We ran r2SCAN+rVV10 on the (100) surface of K9HC13O(OH)8 [P-1, #2] and found that its H2O adsorption energy E_ads from the exchange-correlation functional used in this trial is -1.14 eV.

We ran r²SCAN on the (001) surface of Sr2MnTaO6 [I4/m, #87] and found that its H2O adsorption energy E_ads from the exchange-correlation functional used in this trial is -0.99 eV.